Simulation summary

freestanding HfO₂ membrane with (201) faces and 8 cation layers, derived from the antipolar orthorhombic Pbca polymorph, top and bottom surfaces each with 3 H₂O added per 74 Å², Miller indices of the 10.0 × 5.2 × 5.0 Å cell by LDA on r2SCAN+rVV10 geometries (remark: not checked against measurements) => E_rel w.r.t. monoclinic P21/c bulk and H₂O(g) at 0 K 170.1 meV per cation, polymorph energy of the bulk from which the slab was cut, measured from the monoclinic (P21/c) bulk 28.9 meV per cation
titanium in P6₃/mmc, Ti-site Ta at an ⟨a⟩ edge dislocation of the prismatic slip system, 1/3⟨11-20⟩(11̄00) slip system, line direction ξ = [0001], 1 defect per 9.2 Å of line length by PBEsol => distance between Ta and its closest neighboring atom at the core 2.64 Å, net charge of Ta at the dislocation core from Löwdin population analysis -0.29 e, distance of the lowest-energy site from the dislocation core centre 3.9 Å, ΔV/V (Voronoi) of its most favorable site in the clean core -1.6 %
amorphous In-Ga mixed oxide with a molar In-to-Ga ratio of 3:1, In atom (bonded to 7 O; 3.89 Å from the defect) at interstitial H (charge -1; as H on metal; nearest metals Ga at 1.6 Å, Ga at 2.9 Å, In at 2.9 Å, In at 3.0 Å and Ga at 3.2 Å) by LAK on r2SCAN geometries (remark: such values missed their lab check, which had only other elements; a learned potential made the glass; usually not the lowest form at this charge) => ¹¹⁵In quadrupole coupling C_Q (eQV_zz/h) -180 MHz
MgZnO2 (Pmc21) with In on 3.12% of the Zn sites (6.6×10²⁰ cm⁻³), ordered alloy, periodic array of neutral dopants, at the undoped r2SCAN lattice, no spin-orbit coupling by TASK on r2SCAN geometries (remark: the same calculation in HSE06 missed its lab check) => a-axis optical effective mass of the pure host with the Fermi level rigidly shifted to give the same electron density 0.446 m0, m*_opt along b (rigid-band model of the undoped host at the same electron density) 0.473 m0, rigid-band optical mass m*_opt along c of the undoped crystal at matched electron density 0.458 m0
interstitial H near the interface of Hf₀.₅Zr₀.₅O₂/SiO₂ on Si(001), at 0.6 Å from interface 2 into a-SiO₂ (first a-SiO₂/Hf₀.₅Zr₀.₅O₂ interface), q = +1: bonded to 1 O, q = -1: bonded to 1 Hf by HSE06 (remark: one site in one model; the H stays a proton, with its electrons on the stack's own atoms) => net spin magnetic moment in charge state 0 1 μB, shortest bond length of the H atom, to O, charge state 0 0.976 Å, intrinsic atomic orbital (IAO) partial charge of H in charge state 0 0.41 e, peak single-atom spin from Hirshfeld population analysis, on Zr, in the 0 charge state 0.51 μB
hydroxylated α-cristobalite SiO₂(101) (single silanols, 4.9 OH/nm²), band of the bend of OH bonded to Hf and Si (one mode per cell) at the reacting site after the step Hf-O-H* + ZnEt2 → Hf-O-ZnEt* + C2H6 (earlier: HfCl4 binds at O-H and loses Cl as HCl, then H2O replaces the grafted group's Cl with OH, releasing HCl (three times)), A_cell = 1.6 nm² by PBEsol (remark: not checked against measurements; another conformer than in r2SCAN+rVV10; the product may have lower forms) => infrared intensity per cell for polarization perpendicular to the surface 2.7 km/mol
rhombohedral lanthanum aluminate in R3̄c, nickel at an interstitial site by HSE06 (remark: a lower state may be missing; this method missed its lab check on levels) => E_ZPL (electron capture, initial charge +2) 3.05 eV, reorganisation energy λ for electron capture by a centre of charge +2 1.39 eV, average phonon energy ⟨ħω⟩ for electron trapping at a defect of charge +2 80 meV, lower-bound estimate of the Huang–Rhys parameter S for electron trapping in charge state +2 17.4, classical electron capture barrier for charge state +2 0.49 eV, free-to-bound emission peak (radiative electron capture, initial q = +2) 1.66 eV
the reaction MoCp2Cl2(g) + 5 O2(g) → Mo(s) + Cl2(g) + 10 CO(g) + 5 H2(g) by CCSD(T) with measured sublimation enthalpies => reaction enthalpy ΔH at T = 298 K -11.69 eV
Rh3/H-Si(111), with one H on every top Si atom, best structure found, including reacted configurations by PBEsol (remark: the same calculation in r2SCAN+rVV10 missed its lab check; an atom lies within the surface; the lowest form lies wholly beneath the top layer; it reacts with the surface, and a lower structure may well be missing) => excess energy per atom relative to the bulk metal 0.20 eV
bixbyite indium oxide, oxygen-site nitrogen neighboring indium-site zinc, charge +2, spin 1, on the In site with 6 O at a mean 2.19 Å, about C1 symmetry, nucleus: In with 5 O at 2.09 to 2.19 Å, 3.4 Å from the atom with the most spin by HSE06 (remark: the isotropic part lacks core polarization) => ¹¹⁵In hyperfine A-tensor eigenvalue with the smallest absolute value -0.84 MHz, indium-115 hyperfine tensor eigenvalue with the second-largest absolute value -1.61 MHz, ¹¹⁵In hyperfine A-tensor eigenvalue with the largest absolute value 6.96 MHz
CdMg₃Te₄ in P4̄3m, cadmium-site erbium, ordered alloy by r2SCAN+rVV10 with HSE06 band edges + a hydrogenic model with r2SCAN's band mass (remark: spin-orbit coupling matters here, and is left out; the host's gap may be too narrow; this method missed its lab check; 4f levels left out) => charge-state transition level (+1/0) referenced to the VBM 2.71 eV, charge-state transition level (+1/0) under the CBM 0.04 eV
Rh(acac)(CO)₂ on Al-covered Rh(111) at 11.4 Al per nm², 1.57 nm² cell, acac: acetylacetonate by optB88-vdW//rev-vdW-DF2 (remark: the same calculation in rev-vdW-DF2 missed its lab check on clean surfaces; the surface itself rearranges; a bond is so stretched that an adsorbate may be little more than its pieces; it may split as it lands; the layer has a lower arrangement that the search missed; the search may have missed a lower arrangement of the layer; it binds differently on the clean surface) => adsorption energy relative to that on the clean surface (positive = destabilized) -1.08 eV
4H-SiC in P63mc, Cl on C's site next to interstitial C, on the hexagonal site of C, net spin 1 μB at charge 0 and 0 μB at charge -1 by HISS (remark: it has rearranged away from the named sites; such barriers missed their lab check, and real ones can be far lower) => electron capture barrier E_b (classical, CCD, initial charge state q = 0) 0.01 eV, E_b (Marcus), electron capture, q = 0 0.01 eV
otherwise clean GaN(101̄0) surface, reaction B(C2H5)3(g) + NH2* → NH(B(C2H5)2)* + C2H6(g) (exchange with a surface group; the two bonds swap partners) at a surface Ga atom, with an H-terminated N neighbour, 1.32 nm² supercell by rev-vdW-DF2//r2SCAN+rVV10 (remark: not checked against measurements) => transition-state energy relative to an intermediate 1.14 eV, transition state energy with respect to the isolated reactants -0.71 eV, reverse barrier from the adsorbed products 1.19 eV
corundum (alumina), aluminum-site zinc neighboring hydrogen at an interstitial site, N↑ − N↓ equivalent to 0 μB at q = 0 and 1 μB at q = -1, higher-lying local minimum at q = -1 by HSE06 (remark: one charge is never the lowest (negative U); such values missed their lab check) => structural relaxation energy of the q = 0 state from the atomic positions of the q = -1 state 4.61 eV
CH₃CH₂CH/Ir(100) by rev-vdW-DF2 => shortest C–Ir bond length between adsorbate and surface 2.09 Å, longest carbon-hydrogen bond length in the adsorbate 1.11 Å, r_max(C–C), adsorbate-internal bonds 1.53 Å
AlN(0001), with three F for every four top Al atoms, surface Al atom (bonded to 3 N, and to C of the adsorbate; 1.7 Å below the adsorbate-free surface's top heavy atom) beside intact adsorbed InMe3, coverage 1.00 per nm² by r2SCAN ΔSCF on r2SCAN+rVV10 geometries (remark: its lab check passed, but had no case like this; the slab has an unscreened polarization field; partly dissociated, with a bond stretched by over 18%; the slab's own field lowers the top's lines by roughly 0.55 eV against the substrate's; its calibration, in a metal, may not carry over; at best metastable, as a reacted form is lower; a bond of the surface opens) => Al 2p3/2 binding energy (referenced to the vacuum level of the adsorbate-free surface, calibrated to one measured line) 79.34 eV
amorphous In-Ga-Zn oxide (In:Ga:Zn = 2:1:1), In atom (bonded to 5 O; 3.92 Å from the defect) at an O vacancy (charge 0; the missing O was bonded to 1 In and 2 Ga; nearest metals Ga at 1.1 Å, Ga at 1.7 Å, In at 2.6 Å, In at 3.0 Å and Zn at 3.3 Å) by LAK on r2SCAN geometries (remark: such values missed their lab check, which had only other elements; a learned potential made the glass) => ¹¹⁵In quadrupole coupling C_Q (eQV_zz/h) -76 MHz
a-Na₂Si₂O₅, reaction Na-O + H2 → Na-H + H-O of one molecule with one Na-O bond, at a representative 2.24 Å Na–O bond, with the attacked Na coordinated by 5 O, and the leaving O by 1 Si and 3 Na at 86°, 116° and 120° to that bond by r2SCAN+rVV10 (remark: this method missed its lab check on reaction energies; a learned potential made the glass; other bonds change too; the search is unsure in glasses with a metal; the attacked bond doesn't fully break; includes a lasting rearrangement of the glass) => reaction energy ΔE referenced to the isolated molecule and the bare glass, negative if favorable 1.46 eV
thermal ALD of NiAl on Al/Ni-terminated NiAl(110) from Ni(dmap)2, then Al(C2H5)3, doses: 10 Pa for 2 s then 100 Pa for 10 s, with 5 s purges, dmap: 1-dimethylamino-2-propoxide by a mean-field microkinetic model on r2SCAN+rVV10//rev-vdW-DF2 (worse than guessing on published processes) (remark: this model missed its lab check; growth from the precursor alone may be false; the model has no sink for the precursor's carbon, so any that stays limits growth; no growth of NiAl, with solid Al2O3 favoured; that may be false, as this functional puts deposition too far uphill; the precursor alone deposits more if its residues can form a compound) => net growth per cycle (GPC) of Al at 400 °C 0.12 atoms/nm², net growth per cycle (GPC) of Ni at 400 °C 0.00 atoms/nm²
amorphous Ga₂O₃, O atom (bonded to 3 Ga; 2.59 Å from the defect) at an O vacancy holding one H (charge -1; as H on metal; the missing O was bonded to 3 Ga; nearest metals Ga at 1.5 Å, Ga at 1.8 Å, Ga at 2.2 Å, Ga at 3.3 Å and Ga at 3.4 Å) by r2SCAN (remark: not checked against measurements; a learned potential made the glass; metals trap two of the electrons; without the cell's charged background, about 0.2 eV higher per unit of positive charge; with the core hole its sign may differ) => ΔE_B(O 1s, initial state) with respect to the pristine-film O average -0.32 eV, initial-state O 1s core-level shift (CLS) from the same atom's binding energy in the pristine structure -0.09 eV
V2AlC in P63/mmc, Ir migration by the vacancy mechanism, on Al's site, paired with a vacancy of Al by optB86b-vdW on r2SCAN geometries (remark: the same calculation in r2SCAN missed its lab check; diffusion in real samples may be far faster) => diffusion activation energy at the equilibrium vacancy concentration, bulk Al reference 3.96 eV
clean (0001) surface of ruthenium, C atom (bonded to H, 2 C and Ru; one of 5 alike) of intact adsorbed RuCp2, θ = 0.99 nm⁻² by r2SCAN ΔSCF on r2SCAN+rVV10 geometries (remark: not checked against measurements; partly dissociated, with a bond stretched by over 18%) => initial-state part of the C 1s shift (relative to C bonded to H, 2 C and Ru in gaseous RuCp2, after adding the adsorbate-free surface's work function) 2.11 eV
amorphous InGaZnO₄ slab bearing 6.9 OH per square nanometer of surface, band of the antisymmetric C-H stretch of CH3 bonded to C (mixed with the antisymmetric C-H stretch of CH2 bonded to C and Zn; 3 modes per cell) at the reacting site before the step O-H* + O-ZnEt* → (O)2Zn* + C2H6 (earlier: ZnEt2 binds at O-H and loses Et as C2H6), A_cell = 1.2 nm² by rev-vdW-DF2 (remark: not checked against measurements; one small patch, and a learned potential made the glass) => infrared intensity per cell for polarization perpendicular to the surface 27 km/mol